Computed values

We ran rev-vdW-DF2 on CHOH adsorbed on the (10-15) surface of ruthenium precovered with 1.2 dmbd per nm² (1.69 nm² cell, dmbd: 2,3-dimethylbutadiene) (remark: this method missed its lab check on clean surfaces; the clean surface's cell may differ in width) and found that its change in adsorption energy from the clean surface (positive if weaker) is -0.11 eV. We ran RPBE//rev-vdW-DF2 on CH2/Rh(111) (methylcyclopentadienyl precoverage 1.9 nm⁻²) (surface cell area 1.57 nm²) (remark: the same calculation in rev-vdW-DF2 missed its lab check on clean surfaces; the clean surface's cell may differ in width) and found that its change in adsorption energy from the clean surface (positive if weaker) is 0.07 eV.